First-principles data

tetragonal Co₄Ni₃Ga (I4/mmm) was studied in PBEsol, where its lattice parameter a equals 3.455 angstrom, its c-axis length equals 14.31 angstrom, its mass density equals 9.364 g/cm3, its average nearest-neighbour interatomic distance equals 2.437 angstrom, its shortest center-to-vertex distance in the Co coordination polyhedron equals 2.435 angstrom and its distance from cobalt to the furthest atom in its first coordination sphere equals 2.527 angstrom.